Formula & Symmetry & Case & Method & Remark & Result \\
\hline
NH2 adsorbate on a tetragonal MoSi2(112) slab with Si termination and a pre-existing N adlayer of 9.7 atoms nm⁻² & - & 1.24 nm² cell & r2SCAN+rVV10//rev-vdW-DF2 & the same calculation in rev-vdW-DF2 missed its lab check on clean surfaces; the surface itself rearranges; the layer has a lower arrangement that the search missed; may include a further rebuilding of the surface & formation energy (against NH3(g) and H2(g)) -1.59 eV; change in adsorption energy from the clean surface (positive if weaker) -0.48 eV \\
amorphous In-Zn oxide (In:Zn = 1:3) & - & Zn atom (bonded to 4 O; 3.76 Å from the defect) at an O vacancy holding one H (charge +1; as H on metal; the missing O was bonded to 3 In and 1 Zn; nearest metals Zn at 2.0 Å, In at 2.1 Å, In at 2.2 Å, In at 2.7 Å and Zn at 2.8 Å) & DFT (r2SCAN) & not checked against measurements; a learned potential made the glass; without the cell's charged background, about 0.2 eV higher per unit of positive charge; with the core hole its sign may differ & initial-state Zn 1s binding-energy shift (relative to its element's mean in the defect-free film) -0.35 eV; initial-state Zn 1s binding-energy shift (relative to the same atom without the defect) -0.12 eV \\
amorphous SiO2 with 4.1×10¹⁴ OH/cm² & - & reaction O-H* + HfCl4 → O-HfCl3* + HCl at a full inhibitor layer of butyltrihydroxysilane (bound by Si(nBu)(OH)3 + H* → SiC4H11O2* + H2O; 2.8 per nm²), less one molecule per cell,, 1.45 nm² cell & HSE06-D3(BJ)//r2SCAN+rVV10 & not checked against measurements; one patch of a glass that a learned potential made; the slab has a lower form; the top may be a constrained point on the way into the layer & transition-state energy (relative to the separated reactants) -1.11 eV; activation barrier (from the adsorbed state) 0.64 eV; shift of the transition-state energy by the inhibitor (inhibited less uninhibited surface, each at its best site) -0.37 eV \\
reaction W((CH3)3CN)2(N(CH3)2)* → W((CH3)3CN)2* + N(CH3)2* on W(110) & - & - & rev-vdW-DF2 & this method puts whole depositions too far uphill & reaction energy (each species adsorbed separately) -0.44 eV \\
amorphous In-Ga-O with In:Ga = 3:1 & - & O atom (neighbours In at 2.09 Å (which has 4 O), In at 2.10 Å (5 O), In at 2.27 Å (6 O), In at 2.52 Å (6 O); 2.82 Å from the defect) at an O vacancy (charge +1; the missing O was bonded to 4 In; nearest metals In at 2.0 Å, In at 2.3 Å, In at 2.6 Å, In at 3.4 Å and In at 3.9 Å) & LAK on r2SCAN geometries & not checked against measurements; a learned potential made the glass; it may ionize in a larger cell; this form is never the stable one in HSE06 & isotropic ¹⁷O hyperfine coupling -53.2 MHz; principal ¹⁷O hyperfine value (smallest in size) -44.5 MHz; principal ¹⁷O hyperfine value (middle in size) -44.7 MHz; principal ¹⁷O hyperfine value (largest in size) -70.3 MHz \\
gas-phase reaction Sb(iPr)Cl2 → SbCl2 + iPr & - & - & PBE0-D3(BJ) & - & bond dissociation enthalpy at 298 K 216.0 kJ/mol; reaction entropy at 298 K and 1 bar 188 J/(mol K) \\
Ag5Pb2O6 & P-31m & r2SCAN structure & r2SCAN with spin–orbit coupling + Boltzmann transport with a constant relaxation time & the same calculation in r2SCAN missed its lab check on Hall coefficients for a constant mean free path & ordinary weak-field Hall coefficient at 295 K (negative if electron-like) (field along a) -6.57 ×10⁻¹⁰ m³/C; ordinary weak-field Hall coefficient at 295 K (negative if electron-like) (field along c) -12.8 ×10⁻¹⁰ m³/C; ordinary weak-field Hall coefficient at 295 K (negative if electron-like) (averaged over directions) -8.64 ×10⁻¹⁰ m³/C \\
gaseous Zn(allyl)Cl⁺ & - & doublet, cation of: (allyl)chlorozinc & ωB97X-D3(BJ) & - & Hirshfeld charge on the Zn atom 0.68 e; Hirshfeld charge on the allyl ligand 0.51 e; Hirshfeld charge on the Cl atom -0.19 e; Hirshfeld spin population on the Zn atom 0.10; Hirshfeld spin population on the allyl ligand 0.89; Hirshfeld spin population on the Cl atom 0.02 \\